DFT results

Al3PtNb2 (P63/mmc, no. 194)
functional: r2SCAN meta-GGA
net spin moment: 0.00 μ_B/atom

CrVP4O14 (P1, no. 1)
functional: r²SCAN+U+rVV10
remark: the magnetic order is undecided
net spin moment: 0.15 μ_B/atom

Sn4Y12SiS28 (P1, no. 1)
functional: r²SCAN+rVV10
net spin moment: 0.00 μ_B/atom

NiCaSi3 (Cmmm, no. 65)
functional: r2SCAN meta-GGA
net spin moment: 0.00 μ_B/atom

Ru3P2 (P-4m2, no. 115)
functional: r2SCAN meta-GGA
remark: the magnetic order is undecided
net spin moment: 0.50 μ_B/atom

AlIn7Sb8 (F-43m, no. 216)
functional: r²SCAN+rVV10
net spin moment: 0.00 μ_B/atom

TiSmO3Cl (C2/m, no. 12)
functional: r²SCAN+rVV10
remark: 4f moments left out
net spin moment: 0.00 μ_B/atom

BiNdSr2O6 (P21/c, no. 14)
functional: r²SCAN+rVV10
remark: 4f moments left out
net spin moment: 0.00 μ_B/atom